Computed values

At the r2SCAN level, a Ga atom (bonded to 4 O; 3.77 Å from the defect) at interstitial H (charge +1; as a hydroxyl; nearest metals Zn at 2.6 Å, In at 2.6 Å, In at 2.7 Å, Zn at 2.9 Å and Zn at 3.1 Å) in a-InGaZnO4 at a low density of 5.24 g/cm³ (remark: not checked against measurements; a learned potential made the glass; without the cell's charged background, about 0.2 eV higher per unit of positive charge; with the core hole its sign may differ) shows a Ga 1s binding energy shift in the initial-state approximation, relative to the Ga mean in the pristine film of -0.12 eV and an initial-state contribution to the Ga 1s binding energy shift, referenced to the same atom with no defect present of 0.05 eV.